Calculated properties

Within SevenNet-l3i5 (machine-learned potential), a neutral Zn-site vacancy (VZn) (site 2 of 2) in B1 H1 O4 Zn2 (#4) (32-atom cell, chemical potentials of the pure elements) is found to have a defect formation energy of 5.9 eV.

Within PET-OMat-S (machine-learned potential), a neutral Sc-site vacancy (VSc) (site 1 of 4) in In1 N8 Sc4 Y3 (#8) (32-atom cell, chemical potentials of the pure elements) is found to have a defect formation energy of 8.8 eV.

Neutral H at an interstitial site (H_i) in Ba1 O6 Se2 Sr1 (#148) (30-atom cell, chemical potentials of the pure elements) was studied in r²SCAN, where its defect formation energy equals 0.5 eV.

A neutral Cu-site vacancy (VCu) in Ca1 Cu4 In8 (#12) (26-atom cell, chemical potentials of the pure elements) was studied in LDA (remark: doubtful: it includes the strain energy of another functional's geometry), where its defect formation energy equals -0.1 eV.

A neutral Co-site vacancy (VCo) (4-fold site) in Co7 Ge6 Ti4 (#229) (34-atom cell, chemical potentials of the pure elements) was studied in GGA-PBEsol, where its defect formation energy equals 1.7 eV.

A neutral H interstitial in In5P2As2Sb (Cm) (30-atom cell, from the pure elements) was studied in GGA-PBEsol, where its defect formation energy equals 1.3 eV.

A neutral Ge-site vacancy (VGe) in Cu3 Ge1 (#194) (copper-rich, 24 atoms/cell) was studied in r²SCAN, where its defect formation energy equals 1.0 eV.

Within LDA, a neutral S-site vacancy (VS) (site 2 of 4) in Ge1 S4 Se1 Sn4 (#8) (30-atom cell, chemical potentials of the pure elements) (remark: doubtful: it includes the strain energy of another functional's geometry) is found to have a defect formation energy of 2.3 eV.